Calculated properties

BaAu2SnS4 in C2221, (011) surface | r2SCAN+rVV10 | E_surf: 0.38 J m-2
Pr3Co13B2 in P6/mmm, (11-20) surface | r²SCAN | E_surf: 1.78 J m-2
Tl2GeS3 in P-1, triclinic, (110) slab | r²SCAN | E_surf: 0.13 J m-2
Ti2ScN2 in C2/m, monoclinic, (201) slab | r²SCAN | E_surf: 1.97 J m-2
HgAgTlSe3 in Cm, monoclinic, (31-2) slab | r2SCAN+rVV10 | E_surf: 0.34 J m-2
Pd7Se4 in P21212, orthorhombic, (101) slab | r²SCAN (remark: perhaps lowered by a distortion) | E_surf: 0.87 J m-2
RuScCa2O6 in P21/c, monoclinic, (010) slab | r²SCAN | E_surf: 1.46 J m-2
Y2CaGe4O12 in Cmme, orthorhombic, (010) slab | r²SCAN (remark: may be polar) | E_surf: 1.45 J m-2
ZrMoSi in Pnma, (102) surface | r²SCAN | E_surf: 2.56 J m-2
W5Ta in Cmmm, orthorhombic, (331) slab | r²SCAN | E_surf: 3.70 J m-2
TlSeS in C2, monoclinic, (11-1) slab | r2SCAN+rVV10 (remark: perhaps lowered by a distortion) | E_surf: 0.35 J m-2
Y11Ge10 in I4/mmm, (101) surface | r²SCAN | E_surf: 1.14 J m-2
Ag2RbAsS4 in I-42m, tetragonal, (101) slab | r2SCAN+rVV10 | E_surf: 0.34 J m-2
WTa4 in I4/m, tetragonal, (231) slab | r2SCAN+rVV10 | E_surf: 3.25 J m-2
Sn3Sr14As12 in R3, rhombohedral, (3-2-12) slab | r2SCAN+rVV10 (remark: may be polar) | E_surf: 0.82 J m-2
AlAsO3 in Pnma, orthorhombic, (111) slab | r2SCAN+rVV10 | E_surf: 0.58 J m-2
CuNb2Si2 in Immm, orthorhombic, (112) slab | r²SCAN | E_surf: 1.93 J m-2
PrSr2SbO6 in Fm-3m, cubic, (210) slab | r²SCAN (remark: perhaps lowered by a distortion) | E_surf: 1.07 J m-2
Au2La5 in C2/c, monoclinic, (30-1) slab | r²SCAN | E_surf: 0.86 J m-2
olivine ZnLu2S4, (001) slab | r²SCAN | E_surf: 0.78 J m-2
Cu3SiSe4 in I-42m, tetragonal, (101) slab | r²SCAN | E_surf: 0.46 J m-2
GeP2Se6 in R3, rhombohedral, (2-1-16) slab | r2SCAN+rVV10 | E_surf: 0.29 J m-2
Ba3BO3P in P63/mmc, hexagonal, (0001) slab | r²SCAN (remark: may be polar) | E_surf: 0.67 J m-2
CuRhZr2 in P21/m, monoclinic, (012) slab | r2SCAN+rVV10 | E_surf: 1.96 J m-2
As2OSe2 in P-1, triclinic, (1-10) slab | r2SCAN+rVV10 | E_surf: 0.29 J m-2
Al4GdCa in F-43m, cubic, (211) slab | r²SCAN | E_surf: 1.15 J m-2
scheelite-type AgTcO4 in I41/a, (101) surface | r2SCAN+rVV10 | E_surf: 0.45 J m-2
Zn2Pd3Sr in P6/mmm, hexagonal, (21-30) slab | r²SCAN | E_surf: 1.24 J m-2
In5Se8 in P-42m, tetragonal, (001) slab | r2SCAN+rVV10 | E_surf: 0.13 J m-2
InAg2Mg in Fm-3m, cubic, (110) slab | r²SCAN | E_surf: 0.77 J m-2
Sc4SbS3 in P63/mmc, (20-21) surface | r2SCAN+rVV10 | E_surf: 1.19 J m-2
InPd2As in P21/c, monoclinic, (230) slab | r²SCAN | E_surf: 1.01 J m-2